DFT results

Al$_{4}$Ba (I4/mmm) by GGA-PBE => density of states within about 0.2 eV of the Fermi level 0.268 states/eV per atom
PtH (Fm-3m) by PET-OMat-S (machine-learned potential) (remark: doubtful: the cell is unstable against strain in DFT) => elastic constant C11 109.8 GPa, elastic constant C12 173.1 GPa, elastic constant C44 -34.45 GPa